Simulation summary

- MgNi3Sn2 (space group P6/mmm): DFT (r2SCAN) formation energy 0.0 eV atom⁻¹
- HoAu4 (space group I4/m): DFT (r2SCAN) formation energy -0.7 eV atom⁻¹
- Cs2Pd(SO4)2 (space group P-1): DFT (r2SCAN) formation energy -1.6 eV atom⁻¹
- Sc4Pd3Ag (space group P4/mmm): DFT (r2SCAN) formation energy -0.7 eV atom⁻¹
- Zr4MoCu3 (space group P4/mmm): DFT (r2SCAN) formation energy -0.1 eV atom⁻¹
- PbSeO3 (lead selenite) (space group P21/c): DFT (r2SCAN) formation energy -1.1 eV atom⁻¹ [measured: PbSeO3 (P21/m): formation enthalpy -127.3 kcal/mol (298 K)]
- CdMn2Cl6 (space group C2/m): r²SCAN+U+rVV10 formation energy -1.5 eV atom⁻¹
- LiEuGdSe3 (space group C2/m): r²SCAN+rVV10 formation energy -2.1 eV atom⁻¹